Simulation summary

[r2SCAN+U] VTeCl6 (P-31m): largest atomic moment = 2.46 μB, magnetisation = 0.00 T, lead of parallel spins over the best other order = -4 meV per magnetic atom
[DFT-r2SCAN] cesium magnesium ferrocyanide (Fm-3m): electronic permittivity = 2.88